| Crystal | Space group | Functional | Remark | Harmonic mean of the directional hole effective masses [m₀] |
|---|---|---|---|---|
| monoclinic CI3F3Sn | C2/m | rVV10 | doubtful | 1.333 |